DFT results

| compound | space group | case | theory | ionisation energy [eV] |
|---|---|---|---|---|
| R8 Si | R-3 | (10-11) surface, 19.8 Å film, hydrogen-capped | LAK | 4.34 |
| monoclinic TiS₃ | P2₁/m | nanosheet, thickness 1 layer | PBE+D3(BJ) | 5.38 |
| orthorhombic InGaP₂(110) slab | Pmn2₁ | 7.1 Å thick film | PBE0@PBE | 5.04 |
| trigonal Al₆As₅P(10-10) slab | P31m | 6.0 Å thick film | PBE | 5.49 |